{"formula": "Na4Au3", "sg": "Cmmm, no. 65", "xc": "GGA-PBEsol", "formation enthalpy [eV atom⁻¹]": -0.17}
{"formula": "Ga3P2As", "sg": "P3m1, no. 156", "xc": "PBE+D3(BJ)", "remark": "doubtful: it includes the strain energy of another functional's geometry", "formation enthalpy [eV atom⁻¹]": -0.36}